Crystal	Symmetry	Functional	Result
Pd2InAl	P21	r2SCAN	zz component of the In electric-field-gradient tensor in its principal axis system -8.10 ×10²¹ V/m²; electric field gradient asymmetry η at the indium nucleus 0.21; magnitude of the In quadrupole coupling constant 151 MHz; highest In NQR frequency 25.1 MHz; zz component of the Al electric-field-gradient tensor in its principal axis system -2.24 ×10²¹ V/m²; electric field gradient asymmetry η at the aluminum nucleus 0.29
melilite-type Be2Y2GeO7	-	r2SCAN	stiffness matrix element C11 292 GPa; stiffness matrix element C12 126 GPa; stiffness matrix element C13 91.1 GPa; stiffness matrix element C33 289 GPa; stiffness matrix element C44 76.5 GPa; stiffness matrix element C66 105 GPa